Simulation summary

1. LiAlO2 (P41212), (001) surface, 6.3 Å film: HSE06@PBE calculated band gap 5.5 eV
2. aluminium antimonide (AlSb), neutral Sb_Al, 54-atom cell, Sb-rich: PET-OMat-S (machine-learned potential) formation energy 1.2 eV
3. ZrTiW12 (Cmmm): TPSS calculated band gap 0.0 eV
4. GeBiSbTe₄ (R3m, #160): LDA cell volume per atom 30 Å^3/atom